Calculated properties

| Crystal | Symmetry | Theory | Result |
|---|---|---|---|
| KO6SV | P2_12_12_1, No. 19 | r2SCAN | DOS effective mass md* of the conduction band 9.6 m0; conduction-band effective DOS at 300 K 7.5e+20 cm⁻³; spacing of the two lowest CBs 0.00 eV; mh* 37 m0; effective hole mass for density of states calculations 27 m0; valence band effective density of states Nv at 300 K 3.5e+21 cm⁻³ |
| PbFCl-type BrCeO | - | r2SCAN+rVV10 | DOS effective mass md* of the conduction band 1.2 m0; conduction-band effective DOS at 300 K 3.4e+19 cm⁻³; gap to the next-higher conduction band in the same spin channel 0.07 eV; opposite-spin CB edge relative to the overall CB minimum 0.53 eV; mh* 17 m0; effective hole mass for density of states calculations 8.3 m0 |
| CaBe2As2 | P-3m1 | r2SCAN | DOS effective mass md* of the conduction band 2.5 m0; conduction-band effective DOS at 300 K 9.8e+19 cm⁻³; spacing of the two lowest CBs 0.88 eV; mh* 0.31 m0; effective hole mass for density of states calculations 0.59 m0; valence band effective density of states Nv at 300 K 1.1e+19 cm⁻³ |
| Cs2GeS4Zn | Fddd, No. 70 | r2SCAN+rVV10 | DOS effective mass md* of the conduction band 0.57 m0; conduction-band effective DOS at 300 K 1.1e+19 cm⁻³; spacing of the two lowest CBs 0.58 eV; mh* 3.5 m0; effective hole mass for density of states calculations 9.1 m0; valence band effective density of states Nv at 300 K 6.8e+20 cm⁻³ |
| lanthanum gadolinium oxide La15GdO24 | C2, No. 5 | r2SCAN | DOS effective mass md* of the conduction band 0.66 m0; conduction-band effective DOS at 300 K 1.3e+19 cm⁻³; gap to the next-higher conduction band in the same spin channel 0.33 eV; opposite-spin CB edge relative to the overall CB minimum 0.01 eV; mh* 6.7 m0; effective hole mass for density of states calculations 4.2 m0 |
| smithite (AgAsS2) | C2/c, No. 15 | r2SCAN | DOS effective mass md* of the conduction band 3.1 m0; conduction-band effective DOS at 300 K 1.4e+20 cm⁻³; spacing of the two lowest CBs 0.00 eV; mh* 2.3 m0; effective hole mass for density of states calculations 2.8 m0; valence band effective density of states Nv at 300 K 1.2e+20 cm⁻³ |
| Ba3GdLuS6 | R-3c | r2SCAN+rVV10 | DOS effective mass md* of the conduction band 3.2 m0; conduction-band effective DOS at 300 K 1.4e+20 cm⁻³; gap to the next-higher conduction band in the same spin channel 0.31 eV; opposite-spin CB edge relative to the overall CB minimum 0.24 eV; mh* 2.2 m0; effective hole mass for density of states calculations 2.3 m0 |
| As2Cs2O9U | Pmmn, No. 59 | r2SCAN | DOS effective mass md* of the conduction band 36 m0; conduction-band effective DOS at 300 K 5.3e+21 cm⁻³; spacing of the two lowest CBs 0.00 eV; mh* 13 m0; effective hole mass for density of states calculations 8.0 m0; valence band effective density of states Nv at 300 K 5.7e+20 cm⁻³ |
| barium lanthanum niobium oxide Ba2LaNbO6 | Fm-3m, No. 225 | r2SCAN | DOS effective mass md* of the conduction band 4.1 m0; conduction-band effective DOS at 300 K 2.1e+20 cm⁻³; spacing of the two lowest CBs 0.00 eV; mh* 2.3 m0; effective hole mass for density of states calculations 12 m0; valence band effective density of states Nv at 300 K 1.1e+21 cm⁻³ |
| barium tungsten nitride BaWN3 | P1, No. 1 | r2SCAN | DOS effective mass md* of the conduction band 2.8 m0; conduction-band effective DOS at 300 K 1.2e+20 cm⁻³; spacing of the two lowest CBs 0.50 eV; mh* 1.3 m0; effective hole mass for density of states calculations 6.4 m0; valence band effective density of states Nv at 300 K 4.1e+20 cm⁻³ |
| Cs3RbW2S8 | P-3m1 | r2SCAN+rVV10 | DOS effective mass md* of the conduction band 3.3 m0; conduction-band effective DOS at 300 K 1.5e+20 cm⁻³; spacing of the two lowest CBs 0.14 eV; mh* 3.4 m0; effective hole mass for density of states calculations 12 m0; valence band effective density of states Nv at 300 K 1.1e+21 cm⁻³ |
| rubidium potassium mercury selenide RbKHgSe | F-43m, No. 216 | r2SCAN+rVV10 | DOS effective mass md* of the conduction band 2.2 m0; conduction-band effective DOS at 300 K 7.9e+19 cm⁻³; spacing of the two lowest CBs 0.52 eV; mh* 0.87 m0; effective hole mass for density of states calculations 2.8 m0; valence band effective density of states Nv at 300 K 1.2e+20 cm⁻³ |